DFT (PBEsol) predicts that Ca2Zn2SiAs (space group P-6m2) has a lowest optical phonon at the zone centre (negative if imaginary) of -44.51 cm⁻¹.